{"formula": "HfO2", "sg": "Pa-3", "case": "on the lattice of RuO2", "xc": "r2SCAN", "lowest optical phonon frequency at Γ (imaginary shown as negative) [cm⁻¹]": -240.1}
{"formula": "Sr2IrCd", "sg": "Cm", "case": "+2.25% biaxial strain in the (001) plane", "xc": "HSE06", "lowest optical phonon frequency at Γ (imaginary shown as negative) [cm⁻¹]": 75.58}
{"formula": "CuCNS", "sg": "P63mc", "case": "+1% biaxial strain in the (10-10) plane, other dimensions held", "xc": "r2SCAN", "lowest optical phonon frequency at Γ (imaginary shown as negative) [cm⁻¹]": 32.09, "average high-frequency dielectric constant": 4.521, "n_avg (long-wavelength limit, mean over directions)": 2.126}
{"formula": "Nb2MoCN2", "sg": "I4/mmm", "xc": "MACE-MPA-0 (machine-learned potential)", "lowest optical phonon frequency at Γ (imaginary shown as negative) [cm⁻¹]": 101.1}